Computed values

With HSE06+D3(BJ), we obtain for Zr3SeS2H3Cl3 [No. 8] a theoretical band gap of 2.86 eV.
With MACE-MPA-0 (machine-learned potential), we obtain for Cu2Ni3Sn2 [No. 166] a lowest zone-center optical phonon frequency (negative if imaginary) of 42.98 1/cm.
Calculations on BaLaCuS4 [No. 107] with DFT-PBEsol (remark: without LO-TO splitting) yield an ω_max(Γ) of 303 1/cm.
Calculations on Pt6SnPb5 [No. 155] with hybrid DFT (HSE06) yield an average DOS within approximately ±0.4 eV of the Fermi level of 0.360 states/eV per atom, a largest normal-mode wavenumber at the simulation cell's Brillouin-zone center of 173.8 1/cm and a ΔH_mix relative to PtSn (P63/mmc) and PtPb (P63/mmc) of 0.721 meV atom⁻¹.
Calculations on A15 V3Pt [Pm-3n] (+1.5% uniaxial strain along [110], other dimensions held) with HISS yield an average DOS within approximately ±0.2 eV of the Fermi level of 0.813 states/eV per atom, a strain-induced change in total energy of 3.752 meV atom⁻¹ and a uniaxial stress (+ tensile, − compressive) of 5.968 GPa.
With DFT-PBEsol, we obtain for In2SbBi [No. 115] a compression modulus of 39 GPa.
Calculations on TaPtAl [No. 107] with hybrid DFT (HSE06) yield a compression modulus of 212 GPa.
With PBEsol+U, we obtain for LiNbO3-type zinc metastannate [No. 161] a theoretical band gap of 1.35 eV. In experiments on it, the band gap is 3.4 eV.
With DFT (LDA), we obtain for WTlOBr4 [No. 12] (+0.8% biaxial strain in the (100) plane) a theoretical band gap of 0.00 eV.
With SCAN, we obtain for Zr6AlSn [No. 123] an average DOS within approximately ±0.2 eV of the Fermi level of 0.819 states/eV per atom.
Calculations on AgCd2InS4 [No. 121] with DD-r²SCANH yield a theoretical minimum direct band gap of 2.125 eV.
Calculations on AlB2-type zirconium diboride with optPBE-vdW yield an average DOS within approximately ±0.2 eV of the Fermi level of 0.110 states/eV per atom, a Drude plasma energy ħω_p averaged over directions of 4.364 eV, an unscreened plasma energy in the basal plane of 4.418 eV, a c-axis unscreened plasma energy of 4.254 eV, a direction-averaged ρλ of 23.07 10⁻¹⁶ Ω m² and a resistivity–mean free path product in the basal plane of 22.51 10⁻¹⁶ Ω m².
Calculations on SOBr2 [P21/m] with rVV10 (remark: doubtful) yield a hole effective mass (harmonic mean over directions) of 2.298 m₀.
With hybrid DFT (HSE06), we obtain for ZrMoN [P4/nmm] (remark: doubtful: it includes the strain energy of another functional's geometry) a formation energy from the elements of -1.22 eV per atom.
With DFT (r2SCAN), we obtain for ordered Zn0.5Cd0.5Ga2O4 [No. 12] an electron band mass of 0.23 m₀.
Calculations on In3GaAl2N6 [No. 156] with DFT-PBEsol yield a C13 of 96.87 GPa, a C33 of 320.1 GPa, a C44 of 59.36 GPa, a Poisson's ratio (Voigt–Reuss–Hill average) of 0.302, a calculated Vickers hardness (empirical relation) of 10.97 GPa and a longitudinal sound speed in the polycrystalline material of 6.622 km/s.